Computed values

| Compound | Space group | Case | Theory | Result |
|---|---|---|---|---|
| MgZnSe2 | Pmn21 | Pb on Zn's site | the study of a defect (r2SCAN, against HSE06's band edges) | defect formation energy at mid-gap under the most favorable growth conditions 1.09 eV |
| In$_{2}$Cu$_{2}$SeS$_{3}$ | C2, monoclinic | zinc in an interstitial position | the study of a defect (r2SCAN, against HSE06's band edges) | defect formation energy at mid-gap under the most favorable growth conditions 2.15 eV; ΔE$_{f}$ of the interstitial (E$_{F}$ at mid-gap, μ of the pure element) 1.22 eV |
| AlGa$_{2}$InO$_{6}$ | C2/c, monoclinic | cobalt in an interstitial position | the study of a defect (r2SCAN, against HSE06's band edges) | defect formation energy at mid-gap under the most favorable growth conditions 1.32 eV; ΔE$_{f}$ of the interstitial (E$_{F}$ at mid-gap, μ of the pure element) 1.32 eV |
| Sn$_{2}$Be$_{2}$AsP$_{3}$ | C2, monoclinic | fluorine in an interstitial position | the study of a defect (r2SCAN, against HSE06's band edges) | defect formation energy at mid-gap under the most favorable growth conditions 2.70 eV; ΔE$_{f}$ of the interstitial (E$_{F}$ at mid-gap, μ of the pure element) -2.20 eV |
| beta-ZnP$_{2}$ | - | carbon in an interstitial position | the study of a defect (r2SCAN, against HSE06's band edges) | defect formation energy at mid-gap under the most favorable growth conditions 3.02 eV; ΔE$_{f}$ of the interstitial (E$_{F}$ at mid-gap, μ of the pure element) 3.02 eV |
| Zr$_{3}$N$_{4}$ | Pnma, orthorhombic | oxygen in an interstitial position | the study of a defect (r2SCAN, against HSE06's band edges) | defect formation energy at mid-gap under the most favorable growth conditions 3.88 eV; ΔE$_{f}$ of the interstitial (E$_{F}$ at mid-gap, μ of the pure element) -0.24 eV |
| Zn$_{2}$K$_{2}$O$_{3}$ | P2$_{1}$/c, monoclinic | cobalt in an interstitial position | the study of a defect (r2SCAN, against HSE06's band edges) | defect formation energy at mid-gap under the most favorable growth conditions 2.35 eV; ΔE$_{f}$ of the interstitial (E$_{F}$ at mid-gap, μ of the pure element) 2.35 eV |
| AlGaAsP | R3m, rhombohedral | sulfur in an interstitial position | the study of a defect (r2SCAN, against HSE06's band edges) | defect formation energy at mid-gap under the most favorable growth conditions 3.10 eV; ΔE$_{f}$ of the interstitial (E$_{F}$ at mid-gap, μ of the pure element) 1.92 eV |
| tetragonal NbDyO$_{4}$ | - | chlorine in an interstitial position | the study of a defect (r2SCAN, against HSE06's band edges) | defect formation energy at mid-gap under the most favorable growth conditions 4.69 eV; ΔE$_{f}$ of the interstitial (E$_{F}$ at mid-gap, μ of the pure element) 3.49 eV |
| Al$_{2}$CO | R-3m, rhombohedral | iron in an interstitial position | the study of a defect (r2SCAN, against HSE06's band edges) | defect formation energy at mid-gap under the most favorable growth conditions 4.69 eV; ΔE$_{f}$ of the interstitial (E$_{F}$ at mid-gap, μ of the pure element) 4.54 eV |
| BeSiAsP | Cc, monoclinic | germanium replacing phosphorus | the study of a defect (r2SCAN, against HSE06's band edges) | defect formation energy at mid-gap under the most favorable growth conditions 1.08 eV |
| SnS$_{2}$ | Fd-3m, cubic | magnesium in an interstitial position | the study of a defect (r2SCAN, against HSE06's band edges) | defect formation energy at mid-gap under the most favorable growth conditions -0.60 eV; ΔE$_{f}$ of the interstitial (E$_{F}$ at mid-gap, μ of the pure element) -3.48 eV |
| SnAl$_{2}$O$_{5}$ | Cmcm, orthorhombic | magnesium in an interstitial position | the study of a defect (r2SCAN, against HSE06's band edges, with one trapped carrier's self-interaction removed) | defect formation energy at mid-gap under the most favorable growth conditions 0.36 eV; ΔE$_{f}$ of the interstitial (E$_{F}$ at mid-gap, μ of the pure element) -3.08 eV |
| PtPbBr$_{6}$ | C2/c, monoclinic | thallium replacing lead | the study of a defect (r2SCAN+rVV10, against HSE06's band edges) | defect formation energy at mid-gap under the most favorable growth conditions 0.68 eV |
| Ruddlesden-Popper Ba2ZrO4 | I4/mmm | Y on Zr's site | the study of a defect (r2SCAN, against HSE06's band edges, with one trapped carrier's self-interaction removed) | defect formation energy at mid-gap under the most favorable growth conditions -0.50 eV |
| MgZnSi2As4 | I-4 | In on Si's site | the study of a defect (r2SCAN, against HSE06's band edges) | defect formation energy at mid-gap under the most favorable growth conditions 0.37 eV; defect formation energy at mid-gap on the lowest-energy site under the most favorable growth conditions 0.37 eV |